Formula; Case; Theory; Remark; Result
bare Cu(111); "reaction [C2H3O2]* + Ru(chd)(CO)3 → [C2H3O2]Ru(chd)(CO)2* + CO (Ru(chd)(CO)3 = tricarbonyl(1,3-cyclohexadiene)ruthenium) at a full inhibitor layer of acetic acid (bound by AcOH → C2H3O2* + ½ H2; 6.7 per nm²), less one molecule per cell,, 1.48 nm² cell"; rev-vdW-DF2//r2SCAN+rVV10; "not checked against measurements; an unconfirmed saddle"; "transition-state energy relative to the separated reactants 1.52 eV; activation energy from the adsorbed state 2.07 eV"
Ru (0001), bare; "reaction HfCp2Me2 → C12H15Hf* + H* (by C-H scission; HfCp2Me2 = bis(cyclopentadienyl)dimethylhafnium) at a full inhibitor layer of aniline (bound by aniline → C6H6N* + ½ H2; 1.9 per nm²), less one molecule per cell,, surface cell area 1.57 nm²"; optB88-vdW//r2SCAN+rVV10; not checked against measurements; "transition-state energy relative to the separated reactants -0.77 eV; activation energy from the adsorbed state 0.49 eV; shift of the transition-state energy by the inhibitor, inhibited less uninhibited surface, each at its best site 0.20 eV; reaction energy from the separated reactants to the adsorbed products -1.65 eV"
a-SiO2 slab with 4.1 surface OH per nm²; "reaction O-H* + Ru(tmm)(CO)3 → O-Ru(CO)3(tmm·H)* (Ru(tmm)(CO)3 = tricarbonyl(trimethylenemethane)ruthenium) at a full inhibitor layer of phenol (bound by phenol + OH* → C6H5O* + H2O; 4.1 per nm²), less one molecule per cell,, surface cell area 1.45 nm²"; optB88-vdW//r2SCAN+rVV10; "not checked against measurements; from a constrained structure, not a true saddle; one patch of a glass that a learned potential made; the slab has a lower form"; "transition-state energy relative to the separated reactants 1.07 eV; activation energy from the adsorbed state 1.88 eV; shift of the transition-state energy by the inhibitor, inhibited less uninhibited surface, each at its best site 1.17 eV"
amorphous MoO3 with 4.1 OH/nm² (model of the native oxide on Mo); "reaction Ru(EtCp)2 → C14H17Ru* + H* (by C-H scission; Ru(EtCp)2 = bis(ethylcyclopentadienyl)ruthenium) at a full inhibitor layer of bis(dimethylamino)dimethylsilane (bound by SiMe2(NMe2)2 + H* → SiC4H12N* + C2H7N; 2.0 per nm²), surface cell area 1.46 nm²"; r2SCAN+rVV10; "not checked against measurements; a structure isn't fully relaxed; from a constrained structure, not a true saddle; one patch of a glass that a learned potential made"; "transition-state energy relative to the separated reactants 1.09 eV; activation energy from the adsorbed state 1.85 eV; shift of the transition-state energy by the inhibitor, inhibited less uninhibited surface, each at its best site 1.04 eV"
W (110), bare; "reaction Ru(tmm)(CO)3 → C7H5O3Ru* + H* (by C-H scission; Ru(tmm)(CO)3 = tricarbonyl(trimethylenemethane)ruthenium) at a full inhibitor layer of aniline (bound by aniline → C6H6N* + ½ H2; 2.7 per nm²), surface cell area 1.48 nm²"; r2SCAN+rVV10; "not checked against measurements; an unconfirmed saddle"; "transition-state energy relative to the separated reactants 0.81 eV; activation energy from the adsorbed state 1.53 eV; shift of the transition-state energy by the inhibitor, inhibited less uninhibited surface, each at its best site 6.59 eV"
non-crystalline RuO2 skin on Ru(0001) carrying 3.8 OH groups per nm² (native oxide of ruthenium, modelled); reaction AlMe2(OiPr) → AlMe(OiPr)* + Me* (AlMe2(OiPr) = isopropoxodimethylaluminium), surface cell area 1.57 nm²; rev-vdW-DF2//r2SCAN+rVV10; "r2SCAN+rVV10 missed its lab check on barriers; a higher saddle may lie on the way; a structure isn't fully relaxed; its electronic state is in doubt; one patch of a glass that a learned potential made; the reference surface relaxed to a lower form"; transition-state energy relative to the separated reactants -2.60 eV
bare Co(0001); "reaction [C4H7O]* + Ru(tmm)(CO)3 → [C4H7O]Ru(tmm)(CO)2* + CO (Ru(tmm)(CO)3 = tricarbonyl(trimethylenemethane)ruthenium) at a full inhibitor layer of butanal (bound by butanal → C4H7O* + ½ H2; 6.1 per nm²), less one molecule per cell,, 1.47 nm² cell"; rev-vdW-DF2//r2SCAN+rVV10; "not checked against measurements; a structure isn't fully relaxed; from a constrained structure, not a true saddle; the reference layer relaxed to a lower form"; "transition-state energy relative to the separated reactants 3.96 eV; activation energy from the adsorbed state 4.28 eV"
bare NiSi(010) surface, indexed in Pnma with b as the shortest axis; "reaction Ru(dmbd)(CO)3 → C9H9O3Ru* + H* (by C-H scission; Ru(dmbd)(CO)3 = tricarbonyl(2,3-dimethylbutadiene)ruthenium), surface cell area 1.13 nm²"; r2SCAN+rVV10; "this method missed its lab check on barriers; a lower path may exist; the slab has a lower form"; transition-state energy relative to the separated reactants -0.81 eV
amorphous Si3N4 with 4.3 × 10¹⁴ F/cm² and 4.3 × 10¹⁴ NH/cm²; reaction Ru(PhEt)(Et-chd) → Ru(PhEt)* + Et-chd (Ru(PhEt)(Et-chd) = (1-ethyl-1,4-cyclohexadiene)(ethylbenzene)ruthenium), surface cell area 1.16 nm²; HSE06-D3(BJ)//r2SCAN+rVV10; "r2SCAN+rVV10 missed its lab check on barriers; a higher saddle may lie on the way; a lower path may exist; an approximate top, which may be no true saddle; its edge-sharing tetrahedra may be unusually reactive; one patch of a glass that a learned potential made; the slab has a lower form"; transition-state energy relative to the separated reactants 0.93 eV
dimerized Si(100)-(2×1) slab bearing one NH2 per dimer along one side of the row and one H per dimer along the other; reaction Si-H* + MoOCl4 → Si-(MoOCl4·H)*, surface cell area 1.18 nm²; optB88-vdW//r2SCAN+rVV10; r2SCAN+rVV10 missed its lab check on barriers; transition-state energy relative to the separated reactants -0.51 eV
bare Pt(111); "reaction [C4H9S]* + MoCl5 → Cl* + [C4H9S]MoCl4 at a full inhibitor layer of butanethiol (bound by BuSH → C4H9S* + ½ H2; 5.4 per nm²), 1.67 nm² cell"; optB88-vdW//r2SCAN+rVV10; "not checked against measurements; a lower path may exist; the top may be a constrained point on the way into the layer"; transition-state energy relative to the separated reactants 1.06 eV
amorphous HfO2 with 6.7 OH per nm²; "reaction [C3H3N2]H* + HfCl4 → [C3H3N2]HfCl3* + HCl at a full inhibitor layer of imidazole (bound by imidazole + OH* → C3H3N2* + H2O; 3.3 per nm²), 1.19 nm² cell"; r2SCAN+rVV10; "not checked against measurements; an unconfirmed saddle; one patch of a glass that a learned potential made"; "transition-state energy relative to the separated reactants -0.04 eV; activation energy from the adsorbed state 2.10 eV"
pristine TiN(100); "reaction RuCpEt(CO)2 → Ru(C5H5)(CO)2* + Et* (RuCpEt(CO)2 = dicarbonyl(cyclopentadienyl)(ethyl)ruthenium) at a full inhibitor layer of aniline (bound by aniline → C6H6N* + ½ H2; 4.5 per nm²), surface cell area 1.78 nm²"; rev-vdW-DF2//r2SCAN+rVV10; "not checked against measurements; from a constrained structure, not a true saddle; the inhibitors move aside, over an unknown barrier"; "transition-state energy relative to the separated reactants 4.25 eV; activation energy from the adsorbed state 4.66 eV; shift of the transition-state energy by the inhibitor, inhibited less uninhibited surface, each at its best site 4.30 eV"
native oxide of Co metal (wurtzite CoO(0001) model, 5.7 bridging OH groups per nm²); "reaction O-[C6H11]* + MoO2Cl2 → O-MoOCl2(O[C6H11])* at a full inhibitor layer of 3-hexyne (bound by hexyne + H* → C6H11*; 2.8 per nm²), surface cell area 1.40 nm²"; rev-vdW-DF2//r2SCAN+rVV10; "not checked against measurements; an unconfirmed saddle; its electronic state is in doubt; this method nearly closes the oxide's gap"; "transition-state energy relative to the separated reactants 0.65 eV; activation energy from the adsorbed state 1.13 eV"
a-Al2O3 slab with 7.2 surface OH per nm²; reaction O-H* + SiH2Cl2 → O-SiH2Cl* + HCl, surface cell area 1.11 nm²; HSE06-D3(BJ)//r2SCAN+rVV10; "r2SCAN+rVV10 missed its lab check on barriers; a lower path may exist; an adduct forms first, over the path's highest saddle; one patch of a glass that a learned potential made; other bonds change too; the saddle covers only part of the step; the slab has a lower form"; transition-state energy (relative to the separated reactants, after an earlier step) -1.04 eV
hydroxylated monoclinic ZrO2(-111), with 4.5 bridging OH per nm², carrying the product of O-H* + MoO2Br2 → O-MoO2Br* + HBr; reaction MoO2Br* + H2 → MoHO2* + HBr, surface cell area 1.33 nm²; r2SCAN+rVV10; "not checked against measurements; the reference surface relaxed to a lower form"; "transition-state energy relative to the separated reactants 1.49 eV; reaction energy from the separated reactants to the adsorbed products 1.42 eV; reaction energy including product desorption, relative to the separated reactants 1.71 eV; energy required to desorb the gaseous product 0.29 eV"